DFT results

1. orthorhombic In2 Ir1 Sr1 (space group Cmcm), (001) slab, outermost layer In, subsurface SrIr: r2SCAN meta-GGA azimuthally averaged tensile surface stress 0.9 N/m
2. α-beryllium chloride, V<sub>Be</sub>: r2SCAN+rVV10 with HSE06 band edges luminescence band width at room temperature for capture of an electron by the defect with charge -1 0.65 eV